At the r²SCAN on r²SCAN+rVV10 geometries level, a freestanding (001)-oriented monoclinic HfO2 (P21/c) thin film with a thickness of 6 cation layers (2×1 cell, bare, 2 Lu_Hf + 1 V_O per 53 Å² cell, dopants in the second cation layer) (remark: the same calculation in r2SCAN+rVV10 missed its lab check; includes a move of the O vacancy to the surface) shows a Lu dopant segregation energy referenced to the mid-film position, negative for favorable segregation of -0.464 eV per Lu.

According to r²SCAN on r²SCAN+rVV10 geometries, a free-standing (001) film of 6 cation layers cut from polar orthorhombic (Pca21) ZrO2 (polar axis c, 1×2 cell, with 2 × (OH⁻ added on the positive face and H⁺ added on the negative face), doped with 2 Lu for Zr and 1 O vacancy per 53 Å² cell, dopants in the outermost cation layer at the polarization's positive face) (remark: the same calculation in r2SCAN+rVV10 missed its lab check; the doped film is only metastable with the dopants in the middle; includes a rearrangement of a face with the dopants in the middle) has a Lu dopant segregation energy referenced to the mid-film position, negative for favorable segregation of 0.037 eV per Lu.